Computed values

Q: What does PET-MAD-S 1.6 (machine-learned potential) give for Ag4TiS4 (space group I-42m, no. 121)?
A: The elastic stiffness c44 is 7.15 GPa, the Poisson's ratio (Voigt–Reuss–Hill average) is 0.358, the polycrystalline longitudinal sound velocity is 3.528 km/s, the polycrystalline shear wave velocity is 1.659 km/s and the Debye characteristic temperature from elastic data is 198.2 K.

Q: What does LDA give for Pt3NiSi4 (space group P21/m)?
A: The D(E) averaged from about 0.4 eV below to about 0.4 eV above E_F is 0.272 states/eV per atom.

Q: What does vdW-DF-C09 give for a MnCo3(111) slab (space group Pm-3m, no. 221) (7.9 Å thin film) (remark: doubtful)?
A: The γ_surf is 3.3 J/m^2.

Task: estimate the SevenNet-l3i5 (machine-learned potential) result for a Sn dopant on a Sb site in trigonal caesium antimony bromide (space group P-3m1, no. 164) (1 out of 4).
Answer: substitution energy E_sub -0.2 eV

Experiment gives BN (cubic, F-43m) an electron affinity of -0.3 eV.
Task: estimate the PBE result for a w-boron nitride(10-10) slab (space group P6_3mc, no. 186) (11.1 Å thin film).
Answer: electron affinity (EA) 2.6 eV

Task: estimate the PET-OMat-S (machine-learned potential) result for an ordered Ga0.5Al0.5As0.5Sb0.5(010) slab (space group Cm, no. 8) (8.4 Å thin film).
Answer: γ_surf 0.5 J/m^2

Task: estimate the r2SCAN result for a MoNiSi(110) slab (space group F-43m, no. 216) (9.9 Å thin film).
Answer: magnetization M 0.4 μB/atom

Q: What does PBE+D3 give for a two-dimensional (2D) nanosheet of CaCdI4 (space group P2/m, no. 10) (4-layer)?
A: The electron band mass is 0.45 m0.